First-principles data

DD-r2SCAN gives a vacancy of Si in diamond cubic Si in Fd-3m (net spin 1 μB at charge +1 and 0 μB at charge 0) (remark: the spin is unsure; a lower electronic state was found; may be wrong, to judge by measurements; such values missed their lab check) a vertical emission energy if radiative (electron capture at charge +1) of 0.41 eV and a vertical photoionization energy (hole release from charge +1) of 0.74 eV.
HISS gives Rh on Si's site in β-Si3N4 in P63/m (net spin 0 μB at charge -3 and 1 μB at charge -4) (remark: one charge is never the lowest (negative U); the spin is unsure; an unsure charge correction; such values missed their lab check) a vertical emission energy if radiative (electron capture at charge -3) of 0.34 eV, a vertical photoionization energy (electron release from charge -4) of 2.42 eV, a vertical emission energy if radiative (hole capture at charge -4) of 4.20 eV and a vertical photoionization energy (hole release from charge -3) of 6.29 eV.
DD-r2SCAN gives interstitial Ru in monoclinic HfO2 in P21/c (net spin 2 μB at charge +2 and 1 μB at charge +1) (remark: the spin is unsure; the host also self-traps holes; such values missed their lab check) a vertical emission energy if radiative (hole capture at charge +1) of 2.29 eV and a vertical photoionization energy (hole release from charge +2) of 4.10 eV.
HISS gives P on Si's site in alpha-quartz SiO2 in P3221 (net spin 1 μB at charge 0 and 0 μB at charge -1, in a metastable form at charge -1) (remark: one charge is never the lowest (negative U); such values missed their lab check) a vertical emission energy if radiative (electron capture at charge 0) of 0.21 eV, a vertical photoionization energy (electron release from charge -1) of 4.58 eV, a vertical emission energy if radiative (hole capture at charge -1) of 4.39 eV and a vertical photoionization energy (hole release from charge 0) of 8.77 eV.
HISS gives Fe at the Si position in zinc-blende Si0.5Ge0.5 in No. 216 (atomically ordered alloy, net magnetization 5 μB/cell (q = -1), 4 μB/cell (q = -2)) (remark: such values missed their lab check) a vertical emission energy if radiative (electron capture at charge -1) of 0.45 eV, a vertical photoionization energy (electron release from charge -2) of 0.51 eV, a vertical emission energy if radiative (hole capture at charge -2) of 0.84 eV and a vertical photoionization energy (hole release from charge -1) of 0.90 eV.
DFT-r2SCAN predicts that Al at the Zr position in monoclinic ZrO2 in No. 14 (spin magnetic moments of 1 and 0 μB in charge states 0 and -1, respectively) (remark: the same atoms are lower as another defect; such energies were too low in their lab check) has a vertical emission energy if radiative (electron capture at charge 0) of 2.80 eV.
DFT-r2SCAN predicts that a vacant Si site in sinoite (Si2N2O) (spin magnetic moments of 1 and 0 μB in charge states -3 and -4, respectively) (remark: an unsure charge correction; such energies were too low in their lab check) has a vertical emission energy if radiative (electron capture at charge -3) of 0.86 eV, a vertical photoionization energy (electron release from charge -4) of 2.50 eV, a vertical emission energy if radiative (hole capture at charge -4) of 3.13 eV and a vertical photoionization energy (hole release from charge -3) of 4.77 eV.
DD-r2SCAN predicts that a complex of F at the N position and a vacant Ga site in wurtzite GaN in No. 186 (spin magnetic moments of 1 and 2 μB in charge states +2 and +1, respectively) (remark: the spin is unsure; may be a broken-symmetry spin state; such values missed their lab check) has a vertical emission energy if radiative (electron capture at charge +2) of 2.35 eV, a vertical photoionization energy (electron release from charge +1) of 3.55 eV, a vertical emission energy if radiative (hole capture at charge +1) of 0.14 eV and a vertical photoionization energy (hole release from charge +2) of 1.34 eV.
DD-r2SCAN gives Ni at the Si position in zinc-blende SiC (spin magnetic moments of 0 and 1 μB in charge states +2 and +1, respectively) (remark: such values missed their lab check) a vertical emission energy if radiative (electron capture at charge +2) of 2.14 eV and a vertical photoionization energy (hole release from charge +2) of 0.46 eV.
DFT-HSE06 gives interstitial F in InGaZnO4 in P2/m (with its cations ordered, net spin 3 μB at charge +2 and 2 μB at charge +1, in a metastable form at charge +1) (remark: the same atoms are lower as another defect; such energies were too low in their lab check) a vertical emission energy if radiative (electron capture at charge +2) of 1.66 eV and a vertical photoionization energy (hole release from charge +2) of 1.36 eV.